Calculated properties

crystal & symmetry & system & observed & functional & remark & result \\
\hline
ZrGeO4 & I41/a & Se substituting for Ge, 1 in 4 & - & r²SCAN+rVV10 & - & energy of substitution 5.00 eV \\
LiNbO3-type MgTiO3 & R3c & W substituting for Mg, 1 in 8 & - & GGA-PBEsol & - & energy of substitution 4.68 eV \\
CoPPd (100) & #129 & 8.9 Å thick film & - & optB88-vdW & - & density of electronic states g(E) within roughly 0.2 eV on either side of the Fermi level 0.547 states/eV per atom \\
Ru$_{3}$V & - & (111) film, about 9 Å thick, with nickel in place of the outermost ruthenium & - & HSE06 hybrid DFT & - & calculated energy gap 0.00 eV \\
Fe$_{2}$PdPtSb$_{4}$Ti$_{4}$ & #82 & - & - & GGA-PBEsol & - & volume per atom 17.9 Å³/atom \\
Ag$_{3}$Pt & #221 & - & - & DFT-LDA & - & density of electronic states g(E) within roughly 0.4 eV on either side of the Fermi level 0.353 states/eV per atom \\
HfAuIn & Cmcm & (001) surface, 6.8 Å film & - & HSE06 hybrid DFT & - & work function φ 3.61 eV \\
Be$_{2}$S$_{4}$Se$_{3}$Zn$_{5}$ & #160 & bismuth incorporated on the selenium sublattice (BiSe) (site 1 of 3), sublattice concentration 1/9 & - & r2SCAN meta-GGA & - & energy of substitution 3.70 eV \\
TiRu6Al5 & I4/mmm & neutral Al-on-Ru antisite (next to 6 Al and 2 Ti), 24-atom cell & - & GGA-PBEsol & doubtful & density of electronic states g(E) within roughly 0.4 eV on either side of the Fermi level 0.516 states/eV per atom \\
RbTiSe2 & - & (001) film, about 8 Å thick (on the ordered crystal's own axes), with S for the outermost Se & - & HISS & - & net magnetic moment μ 0.25 μB/atom \\
SeZn$_{4}$Zr$_{3}$ & #140 & magnesium incorporated on the zinc sublattice (MgZn), sublattice concentration 1/16 & - & PET-OMat-S (machine-learned potential) & - & energy of substitution 0.69 eV \\
orthorhombic Bi$_{2}$Se$_{3}$ & #62 & - & Bi2Se3 (R-3m): formation enthalpy = -0.2906 eV/atom (298 K) & DFT-LDA & doubtful: it includes the strain energy of another functional's geometry & E$_{form}$ -0.31 eV atom⁻¹ \\